## H-terminated Si(110) (initially one H per surface Si) with 4.8 H atoms per nm² replaced by F, recoil ejection of SiF from the surface, single 9.502 eV recoil event, entire SiF fragment knocked perpendicularly away from the surface, initially held by 3 Si–Si bonds with its Si atom 1.29 Å lower than the highest atom, lateral cell area 1.25 nm², 0 K
r²SCAN molecular dynamics results
potential energy gained by the system at time 8.55 fs: 0.91 eV
potential energy gained by the system at time 17.49 fs: 2.47 eV
potential energy gained by the system at time 27.99 fs: 4.22 eV
potential energy gained by the system at time 41.49 fs: 5.66 eV
potential energy gained by the system at time 56.49 fs: 6.37 eV
potential energy gained by the system at time 75.99 fs: 6.92 eV

## bare TiN(100) surface, one impact of a neutral 15 eV Ar atom, θi = 0° from the normal, aim point 0.1 Å off the center of the widest top-layer gap, impact parameter b = 1.40 Å (top N) and 1.58 Å (top N), T_slab = 0 K, depth = 0 at the topmost host atom, positive downward
r²SCAN molecular dynamics results
remark: one trajectory, not a mean
potential energy gained by the system at time 186.8 fs: 4.83 eV

## initially bare Ge(100), with buckled dimers (p(2×2)), then modified (added F: 3.1 per nm²), recoil ejection of F from the surface, kick along the outward normal to the F atom, which has 1 F-Ge bond to the surface and is outermost, 1.28 nm² cell at 0 K, one trajectory after a recoil of 5.156 eV
r²SCAN molecular dynamics results
potential energy gained by the system at time 7.82 fs: 1.36 eV
potential energy gained by the system at time 17.45 fs: 2.78 eV
potential energy gained by the system at time 29.91 fs: 3.61 eV
potential energy gained by the system at time 42.61 fs: 3.99 eV
potential energy gained by the system at time 60.23 fs: 4.23 eV

## Br-for-OH exchanged (5.2 nm⁻²) reconstructed amorphous InGaZnO₄ with OH, recoil ejection of GaBr from the surface, kick along the outward normal to the group GaBr as a whole with ligands that it shared with its neighbours, which has 4 Ga-O and 1 Br-In bonds to the surface and whose Ga lies 2.33 Å below the highest atom, 1.16 nm² cell at 0 K, one trajectory after a recoil of 16.91 eV
r²SCAN molecular dynamics results
remark: a learned potential made the glass
potential energy gained by the system at time 11.8 fs: 1.67 eV
potential energy gained by the system at time 23.8 fs: 3.03 eV
potential energy gained by the system at time 37.3 fs: 4.07 eV
potential energy gained by the system at time 50.8 fs: 4.75 eV
potential energy gained by the system at time 65.8 fs: 4.94 eV
potential energy gained by the system at time 80.8 fs: 6.29 eV